Simulation summary

* LaTlI [P-3m1], two-dimensional crystal, 1L nanosheet: r²SCAN+D3(BJ) energy of formation -1.20 eV per atom
* Hg2MgO3 [Cmc21]: MACE-MPA-0 (machine-learned potential) energy of formation -1.15 eV per atom